Simulation summary

Calculations on a surface Al atom (bonded to 4 O, and to N of the adsorbate; 1.7 Å below the adsorbate-free surface's top heavy atom) beside intact adsorbed SiMe2(NMe2)2 on amorphous Al2O3 with 7.2 OH per nm² (coverage 0.90 per nm²) with HSE06 ΔSCF on r2SCAN+rVV10 geometries (remark: its lab check passed, but had no case like this; one small patch, and a learned potential made the glass; the surface is metastable, as it has a lower form) yield an Al 2p3/2 chemical shift referenced to the substrate's own Al 2p3/2 line of 0.80 eV.